iron indium titanium oxide FeIn₃Ti₂O₁₀ (P2₁), (101) slab, terminated by O over O and TiO₂; r²SCAN+U; specific surface energy: 1.06 J/m^2
(0001) α-Zr surface (P6₃/mmc), terminated by Zr over Zr; r2SCAN; specific surface energy: 1.76 J/m^2; vs expt.: Zr (α (hcp), P63/mmc): mean surface energy = 1.9 J/m²
(001) BaTi₂As₂O surface (P4/mmm), terminated by half a plane of Ba over As; r2SCAN; specific surface energy: 0.62 J/m^2
Mo₃Al₈ intermetallic (C2/m), (113) slab, terminated by Mo over MoAl₈; r2SCAN; specific surface energy: 1.79 J/m^2
(102̄) monoclinic MnSb₂S₄ surface, terminated by S over S, S and Sb; r²SCAN+rVV10; specific surface energy: 0.42 J/m^2
Ca₃Ga₄ intermetallic (Immm), (101) slab, terminated by half a plane of Ca over Ca and Ga; r2SCAN; specific surface energy: 0.88 J/m^2
(101) La₃CuO₂S₃ surface (Pnma), terminated by S over La and S; r2SCAN; specific surface energy: 0.78 J/m^2
(210) rock-salt RbF surface, terminated by half a plane of RbF over RbF; r2SCAN; specific surface energy: 0.32 J/m^2
rubidium aluminum fluoride RbAlF₄ (P4/mbm), (100) slab, terminated by F over RbAlF₂; r2SCAN; specific surface energy: 0.52 J/m^2
Pt₂In₃ intermetallic (P3̄m1), (0001) slab, terminated by In over Pt; r2SCAN; specific surface energy: 1.03 J/m^2
NH₄V(NH₃)O(PO₄) (P2₁), (101̄) slab, terminated by HO over N; r²SCAN+U+rVV10; specific surface energy: 0.32 J/m^2
Ba3(CO3)Cl4 (Pnma), (001) surface, ending in Cl over Ba; r2SCAN; specific surface energy: 0.36 J/m^2
calcium gallium nitride Ca₃Ga₂N₄ (C2/c), (101) slab, terminated by Ga over N; r2SCAN; specific surface energy: 1.05 J/m^2
lanthanum manganese nickel germanide LaMnNiGe₂ (I4̄m2), (001) slab, terminated by half a plane of La over Ge; r2SCAN; specific surface energy: 1.40 J/m^2
strontium vanadium oxide SrV₃O₈ (C2/m), (101) slab, terminated by 2 O over 2 O and V; r²SCAN+U; specific surface energy: 0.46 J/m^2
hafnium zinc nitride Hf₃ZnN (Cmcm), (130) slab, terminated by Zn over 3 Hf; r2SCAN; specific surface energy: 1.95 J/m^2
barium magnesium phosphide BaMg₂P₂ (P3̄m1), (101̄1) slab, terminated by Mg over P; r²SCAN+rVV10; specific surface energy: 0.64 J/m^2
titanium vanadium telluride Ti₃VTe₈ (R3̄m), (0001) slab, terminated by 4 Te over Ti₃V; r²SCAN+rVV10; specific surface energy: 0.17 J/m^2
(001) C₅H₅CoN₅O₃ surface (P1̄), terminated by H over HO; r²SCAN+rVV10; specific surface energy: 0.24 J/m^2
(110) Ga₂GeSe surface (I4̄2d), terminated by Ga over GeSe; r2SCAN; specific surface energy: 0.63 J/m^2
neodymium palladium oxide Nd₄PdO₇ (P1̄), (114) slab, terminated by O over Nd₄PdO₅; r2SCAN; specific surface energy: 1.39 J/m^2
yttrium gallium sulfide Y₃GaS₆ (Cmc2₁), (010) slab, terminated by 2 S over S; r2SCAN; specific surface energy: 0.93 J/m^2
KTlBr4 (Pnna), (010) surface, ending in half a plane of K over Br; r²SCAN+rVV10; specific surface energy: 0.22 J/m^2
Y2Cu(SO4)2(TeO3)2 (P-1), (001) surface, ending in Y over O; r2SCAN; specific surface energy: 0.69 J/m^2
(213̄0) gamma-MnS surface, terminated by MnS over MnS; r2SCAN; specific surface energy: 0.61 J/m^2
Sc3NiC4 (Immm), (001) surface, ending in Sc over 2 C; r2SCAN; specific surface energy: 1.93 J/m^2
(110) CsCl-type YIr surface, terminated by YIr over YIr; r2SCAN; specific surface energy: 1.54 J/m^2
zinc molybdenum oxide Zn₂Mo₃O₈ (P6₃mc), (101̄0) slab, terminated by half a plane of O over O; r²SCAN+U; specific surface energy: 1.93 J/m^2
PbSe2 (C2/m), (110) surface, ending in Se over Pb; r²SCAN+rVV10; specific surface energy: 0.47 J/m^2
LaZnSbS (R-3m), (0001) surface, ending in Zn over Sb; r²SCAN+rVV10; specific surface energy: 0.45 J/m^2
(001) CuScOSe surface (P4/nmm), terminated by half a plane of Cu over Se; r2SCAN; specific surface energy: 0.81 J/m^2
iron telluride FeTe₂ (Pa3̄), (110) slab, terminated by half a plane of Te over FeTe and Te; r2SCAN; specific surface energy: 0.44 J/m^2